Computed values

Calculations on germanium-site arsenic in SnGe7Te8 [R3m] (site 9b at 0.17 0.83 0.33) with r2SCAN+rVV10 with HSE06 band edges yield a unpaired electrons (charge +1) of 0.00 and a unpaired electrons (charge 0) of 1. Calculations on interstitial Mg in rutile TiO2 [P42/mnm] with r2SCAN with HSE06 band edges (remark: further charges may be stable) yield a unpaired electrons (charge +2) of 0.00 and a unpaired electrons (charge +1) of 1. With r2SCAN with HSE06 band edges, we obtain for a vacancy on the indium sublattice in CuAu-ordered GaInP2 a unpaired electrons (charge +3) of 0.00, a unpaired electrons (charge +1) of 0.00, a unpaired electrons (charge -2) of 1 and a unpaired electrons (charge -3) of 0.00. With r2SCAN with HSE06 band edges, we obtain for arsenic-site oxygen in MgSiAsP [Cc] a unpaired electrons (charge +1) of 0.00, a unpaired electrons (charge 0) of 1 and a unpaired electrons (charge -1) of 0.00.